When Sr2Ru2P2N [#12] is calculated with DFT-r2SCAN, the mean Bader atomic volume of strontium is 18.0 Å3, the mean Bader atomic volume of ruthenium is 17.6 Å3, the mean Bader atomic volume of phosphorus is 22.8 Å3 and the mean Bader atomic volume of nitrogen is 13.3 Å3.
When Sr2NiNbO6 [#12] is calculated with r2SCAN+U, the mean Bader atomic volume of strontium is 15.6 Å3, the mean Bader atomic volume of nickel is 7.5 Å3, the mean Bader atomic volume of niobium is 8.6 Å3 and the mean Bader atomic volume of oxygen is 12.3 Å3.
We ran DFT-r2SCAN on Sr2TiPd3As4 [#115] and found that its mean Bader atomic volume of strontium is 18.4 Å3, its mean Bader atomic volume of titanium is 12.4 Å3, its mean Bader atomic volume of palladium is 20.7 Å3 and its mean Bader atomic volume of arsenic is 22.8 Å3.
When Na6GaF12 [#148] is calculated with DFT-r2SCAN, the mean Bader atomic volume of sodium is 8.1 Å3, the mean Bader atomic volume of gallium is 6.5 Å3 and the mean Bader atomic volume of fluorine is 15.8 Å3.
When Ni3PoO6 [#146] is calculated with r2SCAN+U, the mean Bader atomic volume of nickel is 8.9 Å3, the mean Bader atomic volume of polonium is 12.3 Å3 and the mean Bader atomic volume of oxygen is 11.7 Å3.
When Mg12In3Bi [#123] is calculated with DFT-r2SCAN, the mean Bader atomic volume of magnesium is 11.4 Å3, the mean Bader atomic volume of indium is 57.1 Å3 and the mean Bader atomic volume of bismuth is 53.8 Å3.
When Mg7Si8O22(O2) [#12] is calculated with DFT-r2SCAN, the mean Bader atomic volume of magnesium is 4.8 Å3, the mean Bader atomic volume of silicon is 2.8 Å3 and the mean Bader atomic volume of oxygen is 16.1 Å3.
When Mn2Pd8In [#12] is calculated with DFT-r2SCAN, the mean Bader atomic volume of manganese is 11.1 Å3, the mean Bader atomic volume of palladium is 16.4 Å3 and the mean Bader atomic volume of indium is 14.6 Å3.